[r2SCAN+rVV10//rev-vdW-DF2] surface reaction Ti(CH3)Cl3_ads → Ti(CH2)Cl3_ads + H_ads on C54-type TiSi2(131) terminated by both Si and Ti atoms (axis convention a < b < c) (remark: the same calculation in rev-vdW-DF2 missed its lab check; a lower path, on which other bonds change too, may exist; it probably has a faster way to split): activation energy from the adsorbed reactant = 1.39 eV, transition-state energy referenced to the vapour-phase reactant = -1.85 eV
[PBEsol ΔSCF on r2SCAN geometries] TiN(001)/monoclinic ZrO2(010)/TiN(001) capacitor with excess oxygen (5.5 atoms/nm²), added F atom (bonded to 1 Ti at 2.08 Å and 2 Zr at 2.14 to 2.64 Å; 2.0 Å into the monoclinic ZrO2(010) from the electrode's outer plane) at F on O's site (2.0 Å into the monoclinic ZrO2(010) from the electrode's outer plane) in a stack (remark: atoms' shifts narrowly missed their lab check; one small model of the interface; the oxide's binding energies are probably too high): F 1s XPS peak position in binding energy (EF = 0, calibrated to one measured peak) = 685.14 eV
[optB88-vdW on rev-vdW-DF2 geometries] bare NiAl(110), ordered monolayer of C6H6O (R-OH → RO* + ½ H2, R = phenyl) (remark: not checked against measurements; a small difference, which magnifies errors): reaction energy ΔEr per molecule inserted into the monolayer (from 3.46 to 4.33 molecules/nm², negative if downhill) = -1.8 eV
[LAK on r2SCAN geometries] amorphous oxide with a metal composition of In:Ga:Zn = 1:2:1, 18 Zn atoms, defect-free, quenched sample 8 (remark: such values missed their lab check; a learned potential made the glass): all-site mean magnitude of C_Q (eQV_zz/h) for ⁶⁷Zn = 27.0 MHz, ⁶⁷Zn QCC C_Q (mean magnitude over the 14 atoms with oxygen coordination number 4) = 26.5 MHz, ⁶⁷Zn QCC C_Q (mean magnitude over the 3 atoms with oxygen coordination number 5) = 19.9 MHz
[HSE06 on r2SCAN geometries] amorphous In-Ga-Zn oxide (In:Ga:Zn = 2:1:3), Zn atom (bonded to 5 O; 3.46 Å from the defect) at an O vacancy (charge +2; the missing O was bonded to 2 In and 1 Zn; nearest metals In at 2.3 Å, In at 2.5 Å, Zn at 2.8 Å, Ga at 2.9 Å and Ga at 3.0 Å) (remark: such values missed their lab check; a learned potential made the glass): ⁶⁷Zn quadrupolar coupling constant C_Q = 17.6 MHz
[HSE06 on r2SCAN+rVV10 geometries] Pca2₁ HfO2 with 12.5% Y on cation sites, compensated by vacancies on 3.12% of O sites, (111) film at +2% biaxial strain, one quasi-random Hf28Y4O62 cell, uniform polarization reversal with the polar and spacer layers swapping roles (remark: not checked against measurements): ferroelectric switching energy barrier = 32.8 meV per formula unit
[r2SCAN+rVV10] unsupported 8-cation-layer Hf0.5Zr0.5O2 (100) slab cleaved from the tetragonal P42/nmc phase, indexed on a 3.6 × 3.6 × 5.2 Å cell, Hf and Zr in alternate planes, with 1 NH3 taken up on each face per 37 Å² cell (remark: not checked against measurements; it may have no barrier to the lower form; only metastable): mean QTAIM charge of the cations in cation plane 1 from the surface (top and bottom averaged) = 2.61 e, mean QTAIM charge of the cations in cation plane 2 from the surface (top and bottom averaged) = 2.68 e, mean QTAIM charge of the cations in cation plane 3 from the surface (top and bottom averaged) = 2.67 e, mean QTAIM charge of the cations in cation plane 4 from the surface (top and bottom averaged) = 2.68 e
[harmonic transition-state theory on r2SCAN+rVV10//rev-vdW-DF2] step in which adsorbed N2H4 and adsorbed F react to give adsorbed NH2NH and adsorbed HF on Pt(111) (remark: the same calculation in rev-vdW-DF2 missed its lab check on barriers): log10 of the reverse rate coefficient in s⁻¹ per surface site at 300 °C, for unit coverages of the reacting species = 7.0
[HSE06 (partly with r2SCAN force constants) + T-matrix and Boltzmann transport] bixbyite In2O3, Y_In center, C2-symmetric In site, charge +2, no free-carrier scattering, 1e20 defects/cm³ (remark: the same calculation in r2SCAN missed its lab check on dopants that give free carriers; the defect's scattering is probably a little low): mode-averaged phonon-defect scattering rate at 0.5 THz with only the interatomic force constants (IFCs) perturbed = 0.060 ns⁻¹, mode-averaged phonon-defect scattering rate at 1 THz with only the interatomic force constants (IFCs) perturbed = 0.92 ns⁻¹, mode-averaged phonon-defect scattering rate at 1.5 THz with only the interatomic force constants (IFCs) perturbed = 4.7 ns⁻¹, mode-averaged phonon-defect scattering rate at 2 THz with only the interatomic force constants (IFCs) perturbed = 17 ns⁻¹, mode-averaged phonon-defect scattering rate at 3 THz with only the interatomic force constants (IFCs) perturbed = 78 ns⁻¹, mode-averaged phonon-defect scattering rate at 4 THz with only the interatomic force constants (IFCs) perturbed = 80 ns⁻¹
[ωB97M-V//ωB97X-D3(BJ)] gas-phase protolysis Co(EtCp)2 + HCl → Co(EtCp)Cl + EtCpH, EtCpH: 1-ethylcyclopentadiene (remark: this method missed its lab check on activation energies; part of the path wasn't followed, so the barrier may be higher): transition-state enthalpy relative to the free reactants at 298 K for the quartet pathway = 51.7 kJ/mol
[rev-vdW-DF2] reaction Ni(CH2CHCH2)(Cp)* → Ni(cyclo[CCHCHCHCH])(CH2CHCH2)* + H* on Si-terminated NiSi2(111) precovered with 5.2 CH2CHCH2 per nm², 1.15 nm² cell (remark: the layer has a lower arrangement that the search missed; the saddle has no imaginary mode on a rigid slab; the surface itself rearranges; counts from the reactant's rearranged layer; the search may have missed a lower arrangement of the layer; a lower path may have been missed): dTS(C-H), breaking bond = 2.23 Å, transition-state net Bader charge of the adsorbate = -0.69 e, zero-point energy correction to the forward activation energy = -0.16 eV
[HSE06 on r2SCAN geometries] amorphous InGaO_x (In/Ga = 1/2), O atom (bonded to 1 In and 2 Ga; 2.38 Å from the defect) at an O vacancy (charge 0; the missing O was bonded to 3 Ga; nearest metals Ga at 1.5 Å, In at 2.2 Å, Ga at 2.8 Å, Ga at 2.9 Å and Ga at 3.4 Å) (remark: such values missed their lab check; a learned potential made the glass): nuclear quadrupole coupling constant C_Q of ¹⁷O = 5.42 MHz
[PBE0-D3(BJ) on r2SCAN+rVV10 geometries] amorphous-phase InGaZnO4, reaction Zn-O + HBr → Zn-Br + H-O of one molecule with one Zn-O bond, mean over 3 typical bonds (remark: the same calculation in r2SCAN+rVV10 missed its lab check on reaction energies; a learned potential made the glass; the search is unsure in glasses with a metal; at some sites the attacked bond doesn't fully break; at some sites it includes a lasting rearrangement of the glass): energy change on reaction, starting from the free gas and the gas-free glass (negative when favoured) = 0.89 eV
[HSE06//r2SCAN+rVV10] α-quartz SiO2(10-10) with 7.6 vicinal silanols per nm², after replacing 5.3 OH per nm² by F, reaction OH(surface) + HF(g) → F(surface) + H2O(g), 1.31 nm² cell (remark: not checked against measurements): mean reaction energy between zero coverage and this coverage = -0.22 eV, coverage-averaged reaction energy, 2.3 nm⁻² → this coverage = -0.23 eV
[r2SCAN ΔSCF on r2SCAN+rVV10 geometries] bare (0001)-oriented β-Si3N4 surface, C atom (bonded to H, 2 C and Ru; one of 6 alike) of intact adsorbed Ru(EtCp)2, coverage 0.67 per nm² (remark: its lab check passed, but had no case like this; the surface is metastable, as it has a lower form; partly dissociated, with a bond stretched by over 18%): binding energy Eb of the carbon 1s level with respect to the vacuum level of the surface without adsorbates (calibrated to one measured line) = 290.19 eV
[RPBE//r2SCAN+rVV10] Si(100)-(2×1) passivated with one Cl per dimer atom (two per dimer), etch step (*Ge)2(*SiCl)SiCl + Cl(g) → (*Ge)(*SiCl)SiCl2 + *Ge• (Cl• breaking the Si-Ge back bond, from the Si side; Ge in place of two of the site's Si neighbours), 1.18 nm² cell (remark: r2SCAN+rVV10 missed its lab check on barriers; its electronic state is in doubt; semilocal DFT tends to lower or remove radicals' barriers; the saddle covers only part of the step; the saddle may be that of another motion): ETS − E_intermediate for the reverse step = 1.01 eV
[rev-vdW-DF2] H loss from adsorbed (CH3)3CNH2 to give CH3C(CH2)(CH3)NH2* and H* on Rh(111) after preadsorption of 1.9 C5H5 per nm², 1.57 nm² cell (remark: this method missed its lab check on clean surfaces' barriers; the clean surface's cell may differ in width): ΔEa,app (covered − clean), with gas-phase reference states = 0.33 eV
[HSE06 hybrid DFT] Ga7AlAs8 (space group F-43m), Mo on Al's site, an ordered alloy: maximum stable charge state = 1 e, lowest value of q among the stable charge states = -1 e
[HSE06 hybrid DFT] hexagonal La2O3 (space group P-3m1, #164), Ti_La center, net spin 1 μB at charge +2 and 0 μB at charge +1 (remark: from an extrapolated curve; such values missed their lab check): E(q = +2, Req of q = +1) − E(q = +2, Req of q = +2) = 0.98 eV, Huang–Rhys S of the final charge state +2 after a vertical transition at the geometry of charge state +1 = 36
[r2SCAN meta-GGA] hydrogen at an interstitial site near the junction of monoclinic-phase ZrO2(001) and amorphous SiO2, 0.7 Å into the amorphous SiO2 from interface 1, bonded to 1 O at charge +1, bonded to 1 Si at charge -1 (remark: one site in one model; its depth differs with its charge; the same calculation in HSE06 missed its lab check): +1/-1 transition energy with respect to the valence-band top of monoclinic ZrO2 = 3.49 eV
[r2SCAN-D4/SMD//B3LYP-D4] NH3-facilitated splitting of the Si–N linkage of Si(NH2)F2-N(SiH3)2 (a molecular model of silicon nitride) by water in aqueous media, 3 further explicit waters, etchant at 1 mol/L, associative path (remark: this method missed its lab check): free energy of the pre-reaction complex with respect to the isolated reactants at 25 °C = 28.8 kJ/mol, G_rel of the 1st TS (forming Si–O bond, 25 °C, zero at separated reactants) = 32.5 kJ/mol, relative Gibbs energy of intermediate 1 (adduct, 25 °C, separated reactants = 0) = 22.6 kJ/mol, Gibbs free energy of the second intermediate (adduct) relative to the separated reactants at 25 °C = -25.0 kJ/mol, relative Gibbs energy of the third transition state (hydrogen transfer, 25 °C, separated reactants = 0) = -20.0 kJ/mol, Gibbs free energy of the third intermediate (adduct) relative to the separated reactants at 25 °C = -25.6 kJ/mol
[HSE06 hybrid DFT] B interstitial near the amorphous SiO2/amorphous InGaZnO4 interface, 0.6 Å into the amorphous SiO2 from interface 2, bonded to 3 O at charge +3, bonded to 3 O at charge +1 (remark: one site in one model; one charge is only metastable; includes a wider rearrangement of the stack; the defect moves or rebonds away from this site; not converged with the cell's size; an unsure charge correction; this method missed its lab check): (+3/+1) charge transition level above the VBM of amorphous SiO2 = 4.35 eV, energy from the +3/+1 transition level up to the amorphous SiO2 CBM = 3.12 eV
[DD-PBE0 on r2SCAN geometries] Mo interstitial in a-SrTiO3, mean over cells' lowest sites (remark: not checked against measurements; a learned potential made the glass; an electronic state is unsure): (+1/0) CTL above the VBM = 4.16 eV
[PW6B95-D3(BJ)//ωB97X-D3(BJ)] gas-phase protolysis SiH(N(CH3)2)3 + HCOOH → Si(N(CH3)2)3(OCHO) + H2 (remark: the same calculation in ωB97M-V missed its lab check on activation energies): enthalpy barrier at 298 K with respect to the free reactants on the singlet potential energy surface = 102.1 kJ/mol
[RPBE] interstitial B at the coincidence interface of tetragonal MoSi2(110) with Ru(0001), one solute atom per 1.24 nm², matched at 7:19 surface cells, rotated by 4.2°, Ru strained by 1.6% and 1.3% (remark: the same calculation in r2SCAN missed its lab check; an idealized interface, with no sites tried inside the Ru; the conductor would break within itself first): change in Griffith work of interfacial separation per solute atom (Rice-Wang, negative if embrittling), solute on the MoSi2 fracture surface = 0.18 eV
[PBEsol ΔSCF on r2SCAN geometries] a-Al2O3 between two TiN(001) contacts, Al atom (bonded to 1 N at 1.81 Å and 3 O at 1.81 to 1.84 Å; bonded to the added N; 3.6 Å into the amorphous Al2O3 from the electrode's outer plane) at N on O's site (2.1 Å into the amorphous Al2O3 from the electrode's outer plane) in a stack (remark: atoms' shifts narrowly missed their lab check; one small model of the interface; the stack has a lower, rebuilt form; the oxide's binding energies are probably too high): Al 2p XPS peak position in binding energy (EF = 0, calibrated to one measured peak) = 75.30 eV
[HISS] Si vacancy near the SiO2/Si(111) interface, 1.5 Å into the Si from interface 2, at a site bonded to 4 Si, Fermi level at the VBM of Si, against Si (remark: one site in one model; the defect moves or rebonds away from this site; not checked against measurements): formation energy for a defect charge of +2 = 4.05 eV, formation energy for a defect charge of +1 = 3.73 eV
[TASK] N on O's site near the interface of amorphous Al2O3 on amorphous InGa3Zn2O8, 1.1 Å into the amorphous InGa3Zn2O8 from interface 1, at a site bonded to 2 Ga + 1 In (remark: one site in one model; includes a wider rearrangement of the stack; not converged with the cell's size; the same calculation in HSE06 missed its lab check): (+3/+2) charge transition level above the VBM of amorphous InGa3Zn2O8 = 1.32 eV, (+2/-1) charge transition level above the VBM of amorphous InGa3Zn2O8 = 1.05 eV
[r2SCAN+rVV10] bare rutile SnO2(110), reaction Sn* + iPrOH(g) → Sn(OiPr)* + H* (on O) at a top Sn atom (originally bonded to 5 O), 1.29 nm² cell (remark: not checked against measurements; a state may be metastable; sensitive to the slab's thickness): energy change on ligand uptake = -2.22 eV
[r2SCAN meta-GGA] 2H-MoS2 (space group P6_3/mmc, #194), Cl_S–Ta_Mo complex, 2H polytype, at the measured lattice, charge 0, atom: Cl with 2 Mo at 2.47 Å, 1 Ta at 2.50 Å and 5 S at 3.17 to 3.19 Å, part of the defect: Cl Bader charge q (ground state) = -0.54 e
[r2SCAN+rVV10//rev-vdW-DF2] reaction Al(N(CH3)2)2(hfac)* → Al(N(CH3)2)(hfac)* + N(CH3)2* on Al/Cu-terminated η2-CuAl(001) (axes b < c < a), hfac: hexafluoroacetylacetonate (remark: this method puts whole depositions too far uphill): ΔE_rxn (species adsorbed separately) = -0.16 eV
[LAK on r2SCAN geometries] Ga2O3 with an amorphous structure, O atom (bonded to 2 Ga; to 3 Ga without the defect; 3.68 Å from the defect) at an O vacancy (charge 0; the missing O was bonded to 3 Ga; nearest metals Ga at 1.4 Å, Ga at 1.5 Å, Ga at 2.3 Å, Ga at 3.3 Å and Ga at 3.3 Å) (remark: such values missed their lab check; a learned potential made the glass): nuclear quadrupole coupling constant C_Q of ¹⁷O = -4.59 MHz